First-principles data

Crystal  Space group  System  Theory  Remark  top zone-centre optical mode [cm^-1]
cubic intermetallic NiCo  Pm-3m, no. 221  -  MEAM (force field)  without LO-TO splitting  301
rhombohedral beryllium mercury magnesium selenide BeHgMg2Se4  R3m, no. 160  in the unit cell of BeHgMg2S4  DFT (r2SCAN)  without LO-TO splitting  579
tetragonal intermetallic Zr2Al  I4/mcm, no. 140  +1.5% strain applied along the [100] axis  MACE-MPA-0 (machine-learned potential)  without LO-TO splitting  238
trigonal potassium sodium hafnium fluoride KNaHfF6  P312, no. 149  -  SevenNet-0 (machine-learned potential)  without LO-TO splitting  559
RuCo2Ga3  P4/mmm  -  DFT (r2SCAN)  without LO-TO splitting  268
Hg4SeTe3  R3m  -  PET-OMAD-S (machine-learned potential)  without LO-TO splitting  160
CuAl2-type NiTa2  I4/mcm, no. 140  +1% biaxial strain parallel to (100)  SevenNet-l3i5 (machine-learned potential)  without LO-TO splitting  293
cubic intermetallic VAg3  Pm-3m, no. 221  in the unit cell of VPd3  DFT (PBEsol)  without LO-TO splitting  273
Si3Ge3N8  R-3m  on the lattice of Zr3Si3N8  DFT (r2SCAN)  without LO-TO splitting  715
hcp iron  -  -  vdW-DF-cx  without LO-TO splitting  341
rhombohedral Ga2CO  R-3m, no. 166  -  MACE-MPA-0 (machine-learned potential)  without LO-TO splitting  518
CaAg3Zn2  Cmmm  -  PET-OMAD-S (machine-learned potential)  without LO-TO splitting  217
Rb2Li2SrP2  R-3m  -  MACE-MPA-0 (machine-learned potential)  without LO-TO splitting  315
hexagonal AlNaAsH  P6_3mc, no. 186  -  hybrid DFT (HSE06)  without LO-TO splitting  1668
orthorhombic MoV3Si2Ge2  Pmm2, no. 25  -  PET-OMAD-S (machine-learned potential)  without LO-TO splitting  415
monoclinic InGaBAlP4  Pm, no. 6  -3.6% strain along the [001] axis, no transverse cell relaxation  DFT (PBEsol)  without LO-TO splitting  671
orthorhombic Ru4Sc2BCSi2  Amm2, no. 38  -  DFT (PBEsol)  without LO-TO splitting  596
tetragonal sodium aluminum hafnium oxide NaAlHfO4  I-4, no. 82  in the unit cell of NaAlVO4  DFT (r2SCAN)  without LO-TO splitting  848
tetragonal intermetallic Ti4CoAg  P4/mmm, no. 123  -  SevenNet-l3i5 (machine-learned potential)  without LO-TO splitting  269
monoclinic Pb2CaTeO6  C2/m, no. 12  -  PET-OMat-S (machine-learned potential)  without LO-TO splitting  678
LaZnGa  Ima2  -  MACE-MPA-0 (machine-learned potential)  without LO-TO splitting  179
tetragonal cerium tin oxide CeSnO4  P4/mmm, no. 123  -1.5% biaxial strain parallel to (001)  rev-vdW-DF2  without LO-TO splitting  576
tetragonal lanthanum nickel zinc carbide La2NiZnC  P4/mmm, no. 123  -  hybrid DFT (HSE06)  without LO-TO splitting  737
L12 TiPd3  Pm-3m  +3% uniaxial strain along [111]  DFT (PBEsol)  without LO-TO splitting  230
tetragonal intermetallic Ca2Ni  I4/mcm, no. 140  -  DFT (PBEsol)  without LO-TO splitting  212
orthorhombic ordered Sn0.125Ge0.625Si0.25  Cmm2, no. 35  -  DFT (LDA)  without LO-TO splitting  388
cubic intermetallic PdAl2  Fm-3m, no. 225  +1.2% biaxial strain parallel to (001)  DFT (PBEsol)  without LO-TO splitting  293
Nb2NiAl8  P4/mmm  -  MACE-MPA-0 (machine-learned potential)  without LO-TO splitting  387
monoclinic BAl2N3  Cc, no. 9  (100) in-plane biaxial strain of +2%, no out-of-plane cell relaxation  DFT (r2SCAN)  without LO-TO splitting  837
cubic intermetallic ScNi4Cu  F-43m, no. 216  under 6 GPa pressure  DFT (LDA)  without LO-TO splitting  453
cubic intermetallic AgAlSn  F-43m, no. 216  -  DFT (LDA)  without LO-TO splitting  181
chalcopyrite cadmium silicon arsenide  -  +2% biaxial strain parallel to (100)  DFT (r2SCAN)  without LO-TO splitting  375